Calculated properties

acetic acid adsorbed on Si(111), with one F on each top Si atom (coverage 0.87 per nm², intact) was studied in r2SCAN+rVV10 (remark: an idealized termination), where its shortest hydrogen bond (O-H···F, from the adsorbate's H to the acceptor) equals 1.83 Å, its largest change in C-O bond length on adsorption equals -0.032 Å, its largest change in C-C bond length on adsorption equals -0.009 Å and its largest change in O-H bond length on adsorption equals 0.007 Å. Within r2SCAN+rVV10, pyridine adsorbed on β-Si3N4(10-10) with 4.5 NH2 and 4.5 NH per nm² (coverage 0.76 per nm², intact) is found to have a shortest hydrogen bond (N-H···N, from the surface's H to the acceptor) of 2.19 Å. SiH3(NMe2) adsorbed on hydroxylated MgO(111), with 13.1 bridging OH per nm² (coverage 1.09 per nm², intact) was studied in r2SCAN+rVV10, where its shortest hydrogen bond (O-H···N, from the surface's H to the acceptor) equals 2.12 Å. EtOH adsorbed on GaN(10-10), with one NH2 on each top Ga and one H on each top N (coverage 1.01 per nm², intact) was studied in r2SCAN+rVV10, where its shortest hydrogen bond (O-H···N, from the adsorbate's H to the acceptor) equals 1.67 Å and its largest change in O-H bond length on adsorption equals 0.056 Å.